First-principles data

With PET-OMat-S (machine-learned potential), we obtain for orthorhombic Pb2HfTiN4 (Pmc2_1, No. 26) (2 + 2 superlattice) an energy of formation of -0.70 eV per atom.
Calculations on a two-dimensional crystal of SnSSe (two layers, parallel, S over Se) with HSE03 yield a calculated smallest direct gap of 1.606 eV.